Calculated properties

Formula, Case, Theory, Remark, Si-29 contact hyperfine constant [MHz], Anisotropic ²⁹Si hyperfine constant b (A∥ = a + 2b) [MHz]
4H-carborundum, "molybdenum-for-silicon substitution (Mo_{Si}), 4H polytype, charge -1, spin 3/2, on the quasi-cubic site of Si, about Cs symmetry, nucleus: Si with 4 C at 1.84 to 1.90 Å, 3.09 Å from the atom with the most spin, mean of 2 alike", DD-PBE0 on HSE06 geometries, the isotropic part lacks core polarization, -21.9, -0.77